Within PBEsol ΔSCF on r2SCAN+rVV10 geometries, a surface Ni atom (bonded to 6 Al and 4 Ni, and to Hf of the adsorbate; 0.1 Å below the adsorbate-free surface's top heavy atom) beside intact adsorbed Hf(NMe2)4 on clean NiAl(110) surface (coverage 1.08 per nm²) (remark: its lab check passed, but had no case like this) is found to have a BE(Ni 2p3/2) relative to the Fermi edge with single-line experimental calibration of 852.98 eV and a Ni 2p3/2 CLS relative to the substrate component of 0.11 eV.
Within PBEsol ΔSCF on r2SCAN+rVV10 geometries, a surface Ni atom (bonded to 4 Si, and to I of the adsorbate; level with the adsorbate-free surface's top heavy atom; one of 4 alike) beside reacted SiI4 (split into I2Si (on Ni and Si) and 2 × I (on Ni and Si)) on bare (010) surface of NiSi (space group Pnma, b < a and b < c) (coverage 0.89 per nm²) (remark: its lab check passed, but had no case like this; the thin slab distorts; the surface is metastable, as it has a lower form; its calibration, in a metal, may not carry over; other products may be lower) is found to have a BE(Ni 2p3/2) relative to the Fermi edge with single-line experimental calibration of 852.83 eV.